DFT results

Q: What does vdW-DF-C09 give for a neutral N vacancy in Al3NPAs [Imm2] (30-atom cell) (remark: doubtful: the moment doesn't fit the electron count, so bands are partly filled on this k-mesh)?
A: The total spin magnetic moment of the cell is 0.858 Bohr magnetons and the largest atomic spin magnetic moment is 0.101 Bohr magnetons.